Computed values

TPSSh run on LuCuO2 (P6_3/mmc), cell parameters taken from YCuO2 finished: theoretical Eg (direct) = 3.528 eV
DFT (LDA) run on In2Ge2Te7 (Fd-3m) (remark: doubtful: it includes the strain energy of another functional's geometry) finished: ΔEf = 0.18 eV atom⁻¹
PBEsol+D3(BJ)-ATM run on CdBe3S3Se (Pmm2) finished: bulk modulus K = 86 GPa
DFT (LDA) run on RbLiWO4 (I-4), under uniaxial strain of -1.2% in the [001] direction finished: theoretical VBM–CBM gap = 5.13 eV
HSEsol run on SrAu2Zn2 (Fmmm) finished: average DOS within approximately ±0.4 eV of the Fermi level = 0.361 states/eV per atom
HSE03 run on Pb2FeO2F2 (I4/mmm) finished: lowest optical-branch frequency at the BZ center (negative for an imaginary mode) = -70.50 cm-1
TM run on Zr3PtRh2Zn3 (P-62m), cell parameters taken from Zr3PtNi2Zn3 finished: average DOS within approximately ±0.2 eV of the Fermi level = 0.671 states/eV per atom
DFT (r2SCAN) run on SrCo3AlGa (P6_3/mmc) finished: ΔEf = -0.07 eV atom⁻¹
PBEsol+SOC run on Zr2Si3C4Ge (I-4m2) (remark: doubtful: it includes the strain energy of another functional's geometry) finished: ΔEf = 0.11 eV atom⁻¹
DFT (PBEsol) run on Sn4SSeTe2 (R-3m), at p = 6 GPa finished: lowest optical-branch frequency at the BZ center (negative for an imaginary mode) = 57.38 cm-1
MS1 run on TaFePtPd (I-4m2), under biaxial strain of +1% in the (001) plane finished: average volume per atom = 14.6 Å3/atom
DFT (PBEsol) run on MgSn3S2Se2 (R-3m) finished: average volume per atom = 23.6 Å3/atom